DFT results

When Mo at the Σ3 (112)[1-10] symmetric tilt grain boundary in fcc Rh (one solute atom per 0.71 nm²) is calculated with DFT (PBEsol) (remark: only its sign in r2SCAN was checked against measurements), the Rice-Wang embrittlement energy per solute atom, signed negative for embrittlers and positive for cohesion enhancers, solute at its lowest-energy site on either fracture surface is -0.26 eV.

We ran r2SCAN+rVV10 on an F atom (bonded to 3 Ru of the surface; one of 3 alike) of reacted SF6 (split into F3S (on Ru) and 3 × F (on Ru)) on bare Ru(0001) (coverage 0.99 per nm²) (remark: other products may be lower) and found that its length of the shortest bond from fluorine to surface ruthenium is 2.21 Å, its d_max(F–Ru) to the surface is 2.28 Å and its height above the topmost non-hydrogen atom of the adsorbate-free surface is 1.7 Å.